[r²SCAN ΔSCF on r²SCAN+rVV10 geometries] Si(100)-(2×1), with one Br on each dimer atom, surface Si atom (bonded to 3 Si, and to C of the adsorbate; 2.0 Å below the adsorbate-free surface's top heavy atom) beside reacted AlMe3 (split into C2H6AlBr (with Br from the slab, with no bond to the surface) and CH3 (on Si)), coverage 0.85 per nm² (remark: its lab check passed, but had no case like this; other products may be lower): core-level Si 2p3/2 binding energy (from the vacuum level of the adsorbate-free surface, calibrated to one measured line) = 104.88 eV, core-level Si 2p3/2 binding-energy shift (relative to the substrate's own line) = 0.20 eV, initial-state part of the Si 2p3/2 shift (relative to the substrate's own line) = 0.00 eV, final-state (screening) part of the Si 2p3/2 shift (relative to the substrate's own line) = 0.20 eV